Task: estimate the RPBE-D3//r2SCAN+rVV10 result for (2,4-dimethylpentadienyl)(ethylcyclopentadienyl)ruthenium adsorbed on hydroxylated α-Al2O3(0001), with 15.3 bridging OH per nm² (molecular adsorption, coverage 0.73 nm⁻²) (remark: not checked against measurements).
Answer: ΔE_ads (negative means binding) -1.06 eV

Task: estimate the r2SCAN molecular dynamics result for a recoiling Al atom in AlN (P63mc) (wurtzite structure, bonded to 4 N, 192-atom cell at 0 K, kicked along [-0.7 1 -0.3 0.12], 50° from pointing at a bonded neighbour, on a line that passes 0.8 Å from the Al atom 3.0 Å ahead).
Answer: maximum PKA displacement at a recoil energy of 35.7 eV 3.15 Å, maximum PKA displacement at a recoil energy of 39.1 eV 4.33 Å and maximum PKA displacement at a recoil energy of 42.8 eV 4.00 Å

Q: What does HSE06 + Boltzmann transport with a constant mean free path give for BaCuP (P6_3/mmc) (r2SCAN-relaxed structure) (remark: not checked against measurements; its Fermi surface is small, so slight doping could change this greatly)?
A: The orbital MR (B ⊥ I, Bλ = 100 T nm, three-axis average) is 6.9 %, the orbital MR (B ⊥ I, Bλ = 1000 T nm, three-axis average) is 410 %, the orbital contribution to the longitudinal magnetoresistance at Bλ = 100 T nm, averaged over x, y and z is 0.16 % and the orbital contribution to the longitudinal magnetoresistance at Bλ = 1000 T nm, averaged over x, y and z is 1.6 %.

Q: What does r2SCAN+rVV10 give for the reaction O-[C4H12NSi]* + Hf(NMe2)4 → O-Hf(NMe2)3* + [C4H12NSi]NMe2* (Hf(NMe2)4 = tetrakis(dimethylamido)hafnium) at a full inhibitor layer of bis(dimethylamino)dimethylsilane (bound by SiMe2(NMe2)2 + H* → SiC4H12N* + C2H7N; 2.0 per nm²) on amorphous TiO2 with 4.1 OH/nm² (simulation cell cross-section 1.46 nm²) (remark: not checked against measurements; from a constrained structure, not a true saddle; one patch of a glass that a learned potential made; the true top may be higher)?
A: The apparent barrier (transition state vs. separated reactants) is 0.11 eV and the surface reaction barrier starting from the adsorbed state is 0.98 eV.

Q: What does ωB97M-V//ωB97X-D3(BJ) give for the gas-phase dissociation SiH3SiH⁺ → Si(SiH3)⁺ + H (remark: not checked against measurements)?
A: The ΔE of dissociation at 0 K is 2.47 eV.

Task: estimate the harmonic transition-state theory on optB88-vdW//rev-vdW-DF2 result for the reaction Mo(NH3)I* → Mo(NH3)* + I* on Mo/N-terminated β-Mo2N(001) (remark: the same calculation in rev-vdW-DF2 missed its lab check on barriers).
Answer: log10 k_fwd (s⁻¹) at 200 °C 12.1, log10 k_fwd (s⁻¹) at 300 °C 12.1, log10 k_fwd (s⁻¹) at 400 °C 12.1 and common logarithm of the rate constant of the back reaction in s⁻¹ per site, at 300 °C and unit coverages 9.9

Task: estimate the RPBE//r2SCAN+rVV10 result for the removal of one surface atom as H2O(g) on siloxane-bridged α-quartz SiO2(0001) with 3.5 HF/nm² adsorbed on the bare surface (1.44 nm^2 surface supercell) (remark: not checked against measurements; a rebuilt layer, which a real surface needn't reach; an upper bound).
Answer: E_removal (easiest site found, any ligands from the surface) 1.06 eV

Q: What does r2SCAN give for a Zn atom (bonded to 4 O; 3.52 Å from the defect) at an O vacancy holding one H (charge +1; as H on metal; the missing O was bonded to 1 In, 1 Ga and 1 Zn; nearest metals Ga at 2.0 Å, Zn at 2.0 Å, In at 2.5 Å, Zn at 3.2 Å and In at 3.4 Å) in a-InGaZnO4 (remark: not checked against measurements; a learned potential made the glass; without the cell's charged background, about 0.2 eV higher per unit of positive charge; with the core hole its sign may differ)?
A: The initial-state Zn 1s binding energy relative to the average for zinc in the defect-free film is -0.46 eV and the initial-state Zn 1s core-level shift (CLS) from the same atom's binding energy in the pristine structure is -0.54 eV.

Task: estimate the ωB97X-D3(BJ) result for the product complex for the gas-phase ligand-exchange reaction In(CH3)3 + AlH3 → InH(CH3)2 + AlH2(CH3) (singlet state).
Answer: interatomic distance R(In-C) for the bond cleaved during the reaction 4.04 Å, Mayer bond order for the indium–carbon bond that undergoes cleavage in the reaction 0.00, interatomic distance R(Al-H) for the bond cleaved during the reaction 1.73 Å, Mayer bond order for the aluminum–hydrogen bond that undergoes cleavage in the reaction 0.58, indium–hydrogen distance for the bond that the reaction forms 1.96 Å and Mayer bond index of the In-H bond that the reaction creates 0.35

Q: What does r2SCAN with a full core hole give for the mean spectrum of 8 random O atoms in amorphous ternary oxide containing indium and zinc in a mole ratio of 1 to 1 (melt-quench model no. 1, without defects, 1 eV smearing, energy calibration from the experimental ZnO peak position) (remark: such values missed their lab check; a learned potential made the glass)?
A: The photon energy at which the O K-edge absorption cross section first reaches 0.25 Mb is 531.43 eV, the intensity-weighted mean energy of the O K-edge absorption (528–548 eV) is 538.36 eV, the energy of the 1st of 2 peaks in the oxygen K-edge X-ray absorption spectrum is 533.4 eV and the E_peak (O K-edge XAS, 2nd of 2 peaks) is 538.2 eV.

Task: estimate the rev-vdW-DF2//r2SCAN+rVV10 result for the reaction HCl(g) → HCl(surface, split or whole) on amorphous HfO2 with 6.7 OH per nm², after adsorbing 5.0 HCl per nm² (1.20 nm² cell) (remark: not checked against measurements; a rebuilt layer, which a real surface needn't reach; one patch of a glass that a learned potential made).
Answer: integral reaction energy at this coverage, averaged from zero coverage -1.10 eV and average ΔE of reaction over the coverage range from 3.3 per nm² to the present coverage -0.74 eV

Q: What does PBEsol on HSE06 geometries give for Zn on In's site in bixbyite In2O3 (Ia-3) (charge +1, spin 1, on the In site with 6 O at a mean 2.19 Å, about C2 symmetry, nucleus: In with 6 O at 2.14 to 2.21 Å, 2.16 Å from the atom with the most spin, mean of 2 alike) (remark: a lower, rearranged state exists)?
A: The C_Q(¹¹⁵In) is -83.1 MHz and the Voronoi spin population of the atom is -0.007 electrons.

Q: What does PBE0-D3(BJ)/SMD//B3LYP-D4 give for the aqueous cleavage of the Sc-O bond of Sc(OH)2(H2O)-OSc(OH)2(H2O) (a cluster model of Sc2O3) by HF2⁻ (3 further explicit waters, etchant at 1 mol/L, a path on which the metal first binds the new group) (remark: this method missed its lab check; includes the metal's uptake of water; the metal may hold too few waters; forms with a further bridge, which can be much lower, were left out)?
A: The G_rel of the reactant complex (RC) at 25 °C, with the infinitely separated reactants set to zero is -41.8 kJ/mol, the Gibbs free energy of the first transition state (Sc-F bond formation) relative to the separated reactants at 25 °C is -8.5 kJ/mol, the relative free energy ΔG of IM1 at 25 °C (bond still intact, new ligand other than water at the metal centre, separated reactants taken as zero) is -89.8 kJ/mol, the relative free energy of TS2 at 25 °C (Sc-F bond formation, separated reactants taken as zero) is -58.8 kJ/mol, the free energy of intermediate 2, with the bond unbroken and a new non-aqua ligand on the metal centre, relative to the isolated reactants at 25 °C is -115.8 kJ/mol and the Gibbs free energy change at 25 °C from the separated reactants to the third transition state (2 H transfers) is -82.7 kJ/mol.

Q: What does RPBE ΔSCF on r2SCAN+rVV10 geometries give for a surface Rh atom (bonded to 9 Rh, and to Al of the adsorbate; level with the adsorbate-free surface's top heavy atom) beside reacted AlCl3 (split into AlCl2 (on Rh) and Cl (on Rh)) on clean Rh(111) surface (surface coverage 1.01 nm⁻²) (remark: its lab check passed, but had no case like this; other products may be lower)?
A: The Rh 3d5/2 core-electron binding energy (CEBE) from E_F on a scale anchored to one measured line is 306.90 eV and the XPS chemical shift of Rh 3d5/2 from the substrate component is -0.32 eV.

Q: What does r2SCAN + defect scattering theory give for off-center C on the Al site in Al3Y (P6_3/mmc) (remark: not checked against measurements; another form has nearly the same energy)?
A: The average residual resistivity per at.% over crystal directions, dilute limit is 34.7 μΩ cm per at.%, the dilute-limit defect resistivity per at.% for current along a is 42.1 μΩ cm per at.% and the c-axis residual resistivity per atomic percent in the dilute limit is 19.9 μΩ cm per at.%.

Q: What does RPBE on r2SCAN geometries give for substitutional rhodium on an copper site in a-Cu50Zr50 (averaged over the different sites) (remark: not checked against measurements; a learned potential made the glass; sites were chosen for an easy hop of the host's atom)?
A: The binding energy with an adjacent copper vacancy, positive when binding is favorable is 0.13 eV.